| compound | symmetry | case | method | remark | result |
|---|---|---|---|---|---|
| scandium trialuminide (Al3Sc) | Pm-3m, no. 221 | Al lattice sites left vacant at random, 5.8 defects per 100 lattice sites, i.e. 8% of the Al sublattice | DFT-PBEsol | - | shortest Sc–Sc distance 3.94 Å; smallest separation between any scandium atom and its nearest aluminum neighbour 2.79 Å; shortest Al–Al distance 2.76 Å |
| free-standing ZrO2 slab (parent phase: polar orthorhombic Pca21, orientation: (011), cation layers: 4) | - | polar axis along c, 3 H2O adsorbed on each surface and 1 H⁺ transferred from the positive to the negative surface per 38 Å² cell | HSE06 on r2SCAN+rVV10 geometries | not checked against measurements; some molecules are loosely bound and turn easily; sensitive to the arrangement of H | vacuum level on the side the polarization points toward minus that on the opposite side 0.10 eV |
| gaseous TaMeCl | - | name: chloro(methyl)tantalum | ωB97M-V without VV10//ωB97X-D3(BJ) | not checked against measurements; a ground state's spin is unsure | electronic contribution to the mean static polarizability 12.0 Å^3 |
| melt-quenched amorphous InGaZnO4 (quench rate 3 K/ps) | - | O atom (bonded to 2 Ga and 2 Zn; 3.43 Å from the defect) at interstitial H (charge -1; as a hydroxyl; nearest metals Ga at 2.4 Å, Ga at 2.5 Å, Zn at 2.5 Å, Ga at 2.6 Å and In at 2.7 Å) | DFT-r2SCAN | such values missed their lab check; a learned potential made the glass; metals trap two of the electrons, and in HSE06 such forms are almost never as stable as charge +1; includes a lasting rearrangement of the glass; the sign means little, as η is near 1 | C_Q(¹⁷O) 2.49 MHz; EFG asymmetry parameter η 0.98 |
| aqueous speciation reaction [TaO(OH)3(H2O)2] + CH2O2 = [Ta(CHO2)(OH)4(H2O)] + H2O | - | ligand, in any protonation state: formate | r2SCAN-D4/SMD//B3LYP-D4 with no outer waters | not checked against measurements, and ωB97M-V/SMD's mean absolute error on binding constants is 8.1 log units | common logarithm of the reaction equilibrium constant at 25 °C 5.9 |
| Pt7Cu | Fm-3m, no. 225 | at the r2SCAN equilibrium geometry | DFT-PBEsol | - | ρ₀λ figure of merit in the constant-mean-free-path approximation 4.92 ×10⁻¹⁶ Ω m² |
| asymmetric 35.4° grain boundary (1 -4 1)/(-11 -4 5) (Σ27) in CsCl-type IrAl | - | - | PBEsol + SOC + Landauer transport | the same calculation in r2SCAN missed its lab check on pure metals' clean boundaries; may not be converged | specific resistance 8.34 fΩ m²; average reflection probability R for electrons incident from the (1 -4 1) grain 72.2 %; average reflection probability R for electrons incident from the (-11 -4 5) grain 72.1 %; Landauer conductance per unit area 0.08646 ×10¹⁵ S/m² |
| amorphous In-Zn oxide (In:Zn = 1:3) | - | Zn atom (with a share of the trapped electrons; neighbours O at 1.98, 2.06 and 2.15 Å; nearest metal Zn at 2.44 Å; 1.75 Å from the defect) at an O vacancy holding one H (charge -1; as H on metal; the missing O was bonded to 4 Zn; nearest metals Zn at 1.3 Å, Zn at 1.7 Å, Zn at 1.7 Å, Zn at 2.8 Å and In at 3.3 Å) | LAK on r2SCAN geometries | such values missed their lab check; a learned potential made the glass; it may ionize in a larger cell; metals trap two of the electrons, and in HSE06 such forms are almost never as stable as charge +1; includes a lasting rearrangement of the glass | zinc-67 quadrupolar coupling C_Q -22.9 MHz; EFG asymmetry parameter η 0.38 |
| isolated slab with 6 metal-atom layers built from bulk P21/c Hf0.5Zr0.5O2 in the (001) orientation | - | alternating Hf/Zr layers, coverage of 1 NH3 per 27 Å² surface cell on each side | r2SCAN+rVV10 | not checked against measurements; sensitive to the arrangement of H | mean bond length of NH2 with 2 nearest-neighbour cations at the face of higher vacuum energy 2.26 Å; average Bader charge q(NH2) at sites with 2 nearest-neighbour cations on the face of higher vacuum level -0.58 e; mean M–(μ_2-O) bond distance on the face with the higher vacuum energy level 2.01 Å; mean atoms-in-molecules (AIM) charge per O atom bonded to 2 cations at the face whose vacuum level lies higher -1.26 e; mean M–(μ_3-O) bond distance on the face with the higher vacuum energy level 2.12 Å; mean atoms-in-molecules (AIM) charge per O atom bonded to 3 cations at the face whose vacuum level lies higher -1.33 e |
| MoHCp2 adsorbed on Si-terminated Mo3Si(110) | - | - | rev-vdW-DF2 | this method missed its lab check | formation energy relative to Mo(s), CH4(g) and H2(g) 10.34 eV |
| surface reaction NiCl2* + SiH3* ⟶ NiCl* + SiH3Cl* on the Si-terminated NiSi2(111) slab | - | - | optB88-vdW//rev-vdW-DF2 | this method puts whole depositions too far uphill | reaction energy with each species adsorbed separately 0.07 eV |
| removal of one neutral hydrogen atom from gaseous SiHBr2I⁻ to leave SiBr2I⁻ | - | - | ωB97M-V//ωB97X-D3(BJ) | not checked against measurements | dissociation energy D_0 1.58 eV |
| elementary step AlHI2* → AlHI* + I* at the Al/Co-terminated (110) surface of CoAl | - | - | RPBE//rev-vdW-DF2 | this method puts whole depositions too far uphill; an adsorbate has partly split | reaction energy with each species adsorbed separately -0.76 eV |
| the reaction Ru(cymene)(chd)* → Ru(cyclo[C(C(CH3)2)CHCHC(CH3)CHCH])(chd)* + H* on Ru(0001) | - | chd: 1,3-cyclohexadiene, cymene: p-cymene | harmonic transition-state theory on r2SCAN+rVV10//rev-vdW-DF2 | the same calculation in rev-vdW-DF2 missed its lab check on barriers | log₁₀ of the forward rate constant kf (s⁻¹) at 200 °C 11.4; log₁₀ of the forward rate constant kf (s⁻¹) at 300 °C 11.7; log₁₀ of the forward rate constant kf (s⁻¹) at 400 °C 11.9; log10 of the probability of reaction per surface impingement from the gas at 300 °C 0.0 |
| Sc(cyclo[CCHCHCHCH])Cp adsorbed on Sc/Si-terminated ScSi(010) (axes c < a < b) | - | - | r2SCAN+rVV10//rev-vdW-DF2 | the same calculation in rev-vdW-DF2 missed its lab check; the program warned about an electronic state | formation energy relative to Sc(s), CH4(g) and H2(g) 8.99 eV |
| pristine (0001) facet of α-phase Al2O3 | - | As atom (bonded to 3 H, and to Al of the surface) of intact adsorbed AsH3, at a coverage of 0.73/nm² | PBEsol ΔSCF on r2SCAN+rVV10 geometries | not checked against measurements | As 3d5/2 binding energy shift relative to As bonded to 3 H in gas-phase AsH3 0.45 eV |
| acetic acid adsorbed on Ir(111), with a quarter layer of O in fcc hollows (2×2) | - | coverage 0.98 per nm², intact | rev-vdW-DF2 | not checked against measurements; at best metastable, as a reacted form is lower in r2SCAN+rVV10 | E_ads (negative for stable adsorption) -1.01 eV |
| the gas-phase reaction Sb(OtBu)3 → Sb(OtBu)2 + OtBu | - | - | PBE0-D3(BJ) | not checked against measurements | DH_298 (bond dissociation enthalpy) 305.4 kJ/mol; ΔrS(298 K, 1 bar) 205 J/(mol K) |
| α-cristobalite SiO2(101) with 4.9 single silanols per nm² | - | C atom (in a molecule with no bond to the surface; bonded to 2 H, N and C; one of 4 alike) of intact adsorbed Hf(NEtMe)4, coverage 0.61 per nm² | PBEsol ΔSCF on r2SCAN+rVV10 geometries | not checked against measurements; at best metastable, as a reacted form is lower | C 1s BE shift from C with 2 H, N and C as bonded neighbors in TEMAH vapor 0.05 eV |
| gas-phase negative ion formation via e⁻ + TiOCl → TiCl⁻ + O | - | - | B2GP-PLYP-D3(BJ)//ωB97X-D3(BJ) | not checked against measurements | thermochemical onset at 0 K 6.03 eV |
| gas-phase reaction ScH3 → ScH2 + H | - | - | ωB97M(2)//PBE0-D3(BJ) | not checked against measurements | DH_298 (bond dissociation enthalpy) 291.4 kJ/mol |
| adsorbed H2O2 on Rh(111) | - | - | detailed balance with unit sticking on optB88-vdW//rev-vdW-DF2 | the same calculation in rev-vdW-DF2 missed its lab check on binding energies; some starts fell apart, so it may be short-lived | lg(k_des/s⁻¹) at T = 200 °C 8.9; lg(k_des/s⁻¹) at T = 300 °C 9.9; lg(k_des/s⁻¹) at T = 400 °C 10.7 |
| the gas-phase dissociation GaMeBr⁻ → GaBr⁻ + CH3 | - | - | ωB97M-V//ωB97X-D3(BJ) | not checked against measurements | dissociation energy D_0 2.55 eV |
| Ge-Ge bond-breaking step in germanium etching by aqueous F⁻ (cluster model GeF3-GeH3) | - | 3 additional explicit water molecules, 1 M etchant, associative mechanism | ωB97M-V/C-PCM//B3LYP-D4 | this method missed its lab check; ωB97M-V's barriers for Ge and SiGe are far above those from measured etch rates | ΔG‡ at 25 °C (maximum rise in G from the reactants or any prior minimum) 141.2 kJ/mol; log10 of the reaction rate per bond in 1/s from the Eyring equation at 25 °C with 1 M etchant -11.9 |